H/Ge(110) at a coverage of one H on every top-layer Ge atom, etch step (*Ge)(*GeH)Ge(OH)2 + H2O(g) + H2O(g) → (*Ge)Ge(OH)3 + *GeH2 + H2O(g) (H2O breaking the Ge-Ge chain bond, with a second H2O as the proton's relay; once the site has reacted with 1 H2O), 1.36 nm² cell; r2SCAN+rVV10 (remark: its k-points omit Γ, so the gap may be too wide; the saddle covers only a later part of the step); theoretical band gap of the thin slab at the transition state, including surface states: 1.31 eV